Simulation summary

IrLaCN (P4/nmm, #129) was studied in r2SCAN, where its per-atom electron population of the occupied La(5d) states equals 1.8, its DOS-weighted average of E − EF over occupied La 5d states equals -3.73 eV, its per-atom electron population of the occupied La(4f) states equals 0.2, its DOS-weighted average of E − EF over occupied La 4f states equals -2.84 eV, its per-atom electron population of the occupied Ir(5d) states equals 7.8 and its DOS-weighted average of E − EF over occupied Ir 5d states equals -3.84 eV.